Calculated properties

Calculations on the Zn-Pd-Pt compound Zn₂Pd₃Pt₃ (Pmmm, No. 47) with SevenNet-0 (machine-learned potential) yield a modulus of rigidity (Hill average) of 33.74 GPa, a VRH Young's modulus of 95.14 GPa, a polycrystalline Poisson's ratio ν (Hill average) of 0.410, a longitudinal wave speed cL in a polycrystal of 3.954 km s⁻¹, an isotropic aggregate VS of 1.544 km s⁻¹ and a Debye characteristic temperature from elastic data of 210.4 K.

With AM05, we obtain for Sc4CoAg3 (P4/mmm) (+3.6% uniaxial strain along [001], other dimensions held) a net magnetization of 0.00 μB per atom.

With TASK, we obtain for Sn2STe (Amm2) a computed minimum direct band gap of 0.912 eV.

Calculations on calcium magnesium cobalt silicide (CaMgCo₂Si₂) (P3̄m1, No. 164) with r²SCAN yield an average DOS within approximately ±0.2 eV of the Fermi level of 0.334 states/eV per atom, a spin polarization ratio near the Fermi energy of 27.01 % and a maximum atom-resolved spin moment of 0.623 μ_B.

Calculations on V₆C₃N (R3, No. 146) with vdW-DF-C09 yield an average DOS within approximately ±0.2 eV of the Fermi level of 0.664 states/eV per atom.

Calculations on Hg₂Zn₄S₃Se₃ (P3m1, No. 156) with GGA-PBEsol yield a formation energy per atom of -0.52 eV/atom.

With GGA-PBEsol, we obtain for Sn7Se5Te2 (R-3m) a volume of 27.6 A^3/atom.

Calculations on tantalum phosphide (TaP) (I4₁md, No. 109) (-0.8% strain applied along the [110] axis) with GGA-PBEsol yield a strain energy Es of 1.381 meV per atom and an axial stress under uniaxial loading (tensile positive) of -3.545 GPa.

With PET-OMat-S (machine-learned potential), we obtain for Cd4In2AsPN8 (Pm) (remark: without LO-TO splitting) an ω_max(Γ) of 843 cm⁻¹.

Calculations on cesium sodium bromide (CsNaBr₂) (P4/nmm, No. 129) with GGA-PBEsol yield a computed band-gap energy of 3.92 eV.

With rev-vdW-DF2, we obtain for HfNbPtS6 (P3m1) (+2% uniaxial strain along [11-20]) an average DOS within approximately ±0.2 eV of the Fermi level of 0.294 states/eV per atom, a strain energy Es of 3.323 meV per atom and an axial stress under uniaxial loading (tensile positive) of 2.730 GPa.

Calculations on the Mg-Ta-Ru compound MgTaRu₂ (P4/mmm, No. 123) with HSE (remark: without LO-TO splitting) yield an ω_max(Γ) of 326 cm⁻¹.